Calculated properties

| crystal | symmetry | functional | result |
|---|---|---|---|
| CsGdZnS3 | Cmcm | r2SCAN+rVV10 | a-axis hole mass mh,a 0.43 m_0; mh* along c 4.3 m_0; b-axis hole effective mass 6.5 m_0 |
| monoclinic K6Cu2O5 | No. 12 | r2SCAN | hole effective mass along [101] 1.3 m_0 |
| tetragonal Cs2UBr2Cl4 | No. 139 | r2SCAN+U | in-plane (ab) hole effective mass 35 m_0 |
| rhombohedral CsK2InBr6 | No. 146 | r2SCAN+rVV10 | in-plane (ab) hole effective mass 15 m_0; mh* along c 11 m_0 |
| CaMn(PO4)2 | P-3 | r2SCAN+U | in-plane (ab) hole effective mass 2.5 m_0; mh* along c 5.3 m_0 |
| monoclinic Sr2Pd3O8 | No. 12 | r2SCAN | hole eff. mass (12° from a) 2.3 m_0; effective mass of holes at 12° to the ab-plane normal 5.4 m_0; b-axis hole effective mass 7.6 m_0 |
| tetragonal CaSF | No. 139 | r2SCAN | in-plane (ab) hole effective mass 0.99 m_0; mh* along c 26 m_0 |
| C16H16O4S | P-1 | r2SCAN+rVV10 | hole eff. mass (6° from a) 3.1 m_0; effective hole mass at 14 degrees from the direction perpendicular to the a–c plane 5.2 m_0 |
| monoclinic CaPb2(BO3)2 | No. 12 | r2SCAN | b-axis hole effective mass 0.65 m_0; hole eff. mass (2° from a) 4.2 m_0; effective mass of holes at 2° to the ab-plane normal 11 m_0 |
| orthorhombic KSr4(BO3)3 | No. 40 | r2SCAN | a-axis hole mass mh,a 5.0 m_0; mh* along c 12 m_0; b-axis hole effective mass 30 m_0 |
| orthorhombic RaGeN2 | No. 64 | r2SCAN | mh* along c 1.0 m_0; a-axis hole mass mh,a 1.3 m_0; b-axis hole effective mass 7.1 m_0 |
| monoclinic Ca2MnTa2O8 | No. 15 | r2SCAN+U | hole effective mass perpendicular to the ab plane 4.2 m_0; a-axis hole mass mh,a 48 m_0 |